Simulation summary

cubic AlTi3N4 (#221), (110) facet, terminated by half a plane of Ti2N2, with AlTiN2 beneath; r²SCAN; average surface stress (fxx + fyy)/2 (positive in tension) 2.1 N/m
orthorhombic LaPdIn4 (#63), (010) facet, terminated by half a plane of In, with In beneath; r²SCAN; surface energy γ 0.84 J/m2